Computed values

formula & case & theory & remark & charge transition level (CTL) +1/-1 with the β-Ga$_{2}$O$_{3}$ VBM set to zero [eV] \\
\hline
H interstitial near the a-SiO$_{2}$/β-Ga$_{2}$O$_{3}$($\bar{2}$01) interface & on the a-SiO$_{2}$ side, 1.6 Å from interface 2, bonds: 1 O at charge +1, 1 Ga at charge -1 & TASK & one site in one model; its depth differs with its charge; the same calculation in HSE06 missed its lab check & 3.33 \\